Simulation summary

compound & space group & case & method & remark & formation energy E_f [eV] \\
\hline
Sc2S2BrI & - & neutral Sc vacancy (next to 2 I and 4 S) in a sheet, 36-atom cell, from the pure elements & GGA-PBEsol & - & 7.71 \\
La2GeS5 & Pbam & neutral Ge vacancy, 32-atom cell, from the pure elements & r²SCAN & - & 2.68 \\
Bi4Sc5Te & I4/m, #87 & neutral Sc-site vacancy (V_Sc) (next to 5 Bi and 1 Te), 30-atom cell, from the pure elements & GGA-PBEsol & - & 2.10 \\
Pb6SSe2Te3 & P1, #1 & neutral Pb-site vacancy (V_Pb) (next to 2 Se and 4 Te), 24-atom cell, from the pure elements & DFT-LDA & doubtful: it includes the strain energy of another functional's geometry & 1.95 \\
Cd2O6Sn3Zn & Cm, #8 & neutral native Zn interstitial (Zn_i), 24-atom cell, from the pure elements & r²SCAN+rVV10 & - & 1.22 \\
GeSi13 & P1, #1 & neutral Ge-on-Si antisite defect (Ge_Si) (site 7 of 7), 42-atom cell, Ge-rich & DFT-LDA & doubtful: it includes the strain energy of another functional's geometry & 0.02 \\
KInTe2 & I4/mcm & neutral Te interstitial, 32-atom cell, from the pure elements & mBEEF & doubtful: it includes the strain energy of another functional's geometry & 1.40 \\
MgLa2Au3Ga4 & P-4m2 & neutral Ga vacancy (site 3 of 3), 30-atom cell, from the pure elements & r²SCAN+SOC & doubtful: it includes the strain energy of another functional's geometry & 1.44 \\
AgAlSiTe4 & I-4 & neutral Al-on-Si antisite, 35-atom cell, from the pure elements & r²SCAN & - & -0.49 \\
Au6Zn8Sn & R-3 & neutral Sn interstitial, 30-atom cell, from the pure elements & r²SCAN & - & 0.74 \\
In6Ga2P3As5 & P1 & neutral As vacancy (site 2 of 5), 32-atom cell, from the pure elements & BEEF-vdW & doubtful: it includes the strain energy of another functional's geometry & 1.68 \\
ordered Zr0.75Ti0.25N & I4/mmm, #139 & neutral H interstitial (H_i), 32-atom cell, from the pure elements & HSE & doubtful: it includes the strain energy of another functional's geometry & 1.57 \\
Cd2CsP2Rb & P-3m1, #164 & neutral Cs-on-Rb antisite defect (Cs_Rb), 24-atom cell, from the pure elements & GGA-PBEsol & - & 0.03 \\
LiMoS2 & P-1, #2 & neutral Mo-on-Li antisite defect (Mo_Li) (site 1 of 2), 32-atom cell, from the pure elements & r²SCAN & - & 3.40 \\
AlB2P2As & Cmc21 & neutral P vacancy (next to 2 B), 72-atom cell, from the pure elements & GGA-PBEsol & doubtful: it relaxed to a cell whose proportions differ from the given one's by over 8% & 2.58 \\
La4Mg3 & Cmmm, #65 & neutral Mg-site vacancy (V_Mg) (site 2 of 2), 28-atom cell, Mg-rich & r²SCAN+SOC & doubtful: it includes the strain energy of another functional's geometry & 0.97 \\